DFT results

formula  functional  remark  result
F-43m TiNiSn(110) on Pn-3m Cu2O(110)  r2SCAN+rVV10  -  work per unit area to separate the interface into two free surfaces 2.72 J/m2; shortest film–substrate distance 1.89 angstrom; interface dipole (ID) 0.358 eV
tetragonal SrMoO₄ (001) with a cubic NaCl (100) overlayer  r2SCAN+rVV10 with HSE06 band edges  -  valence band offset of the film with respect to the substrate 0.206 eV; conduction band offset of the film with respect to the substrate 1.71 eV
Pnma ThS2(100) on Fm-3m GeTe(100)  r2SCAN+rVV10 with HSE06 band edges  -  valence band offset of the film with respect to the substrate -1.83 eV; conduction band offset of the film with respect to the substrate -0.462 eV
vertical SnSe/MoSSe heterostructure of monolayers  HSE06 with r2SCAN's spin-orbit shift  -  theoretical band gap of the bottom layer 1.94 eV; theoretical band gap of the top layer 1.51 eV
cubic ErSb (100)/cubic Ge (110) interface, fit 2  r2SCAN+rVV10 with HSE06 band edges  this method failed a lab check: a barrier's change between two metals on one substrate; 4f levels left out  Φ_Bn 0.671 eV; Φ_Bp -0.000531 eV
P-3m1 HfSe2(0001) on Fm-3m ZrO2(111), fit 2  r2SCAN+rVV10  -  work per unit area to separate the interface into two free surfaces 0.322 J/m2; shortest film–substrate distance 2.99 angstrom; interface dipole (ID) 0.0622 eV
cubic SrTiO₃ (110)/cubic LaAlO₃ (110)  r2SCAN+rVV10  -  work per unit area to separate the interface into two free surfaces 3.50 J/m2; shortest film–substrate distance 1.88 angstrom; interface dipole (ID) 0.161 eV
monoclinic LaTaO₄ (100) with a cubic SrTiO₃ (110) overlayer  r2SCAN+rVV10 with HSE06 band edges  -  valence band offset of the film with respect to the substrate 0.110 eV; conduction band offset of the film with respect to the substrate -1.55 eV